formula & case & functional & remark & log10 of the rate per molecule in s⁻¹ under 100 Pa of the co-reactant (200 °C) & log10 of the rate per molecule in s⁻¹ under 100 Pa of the co-reactant (300 °C) & log10 of the rate per molecule in s⁻¹ under 100 Pa of the co-reactant (400 °C) \\
\hline
gas-phase reaction SiMe3(NHSiMe3) + HF → SiMe3F + SiMe3(NH2) & - & transition-state theory on CCSD(T)//PBE0-D3(BJ) & not checked against measurements; the barrier from the reactants' complex may be much higher & -4.1 & -3.0 & -2.3 \\
gas-phase reaction Fe(Me-amd)3 + H2O → Fe(OH)(Me-amd)2 + HMe-amd & Me-amd: N,N'-dimethylacetamidinato & transition-state theory on r2SCAN-D4//PBE0-D3(BJ) & not checked against measurements; the saddle lies below the separated products; a ground state's spin is unsure; the barrier from the reactants' complex may be much higher & 1.0 & 1.0 & 1.0 \\
gas-phase reaction SiMe2(NMe2)2 + H2O → SiMe(NMe2)2(OH) + CH4 & - & transition-state theory on PBE0-D3(BJ) & not checked against measurements; the barrier from the reactants' complex may be much higher & -18.8 & -15.2 & -12.7 \\
gas-phase reaction TaI5 + NH3 → TaI4(NH2) + HI & - & transition-state theory on ωB97M-V & not checked against measurements; the barrier from the reactants' complex may be much higher & -1.1 & -0.5 & -0.1 \\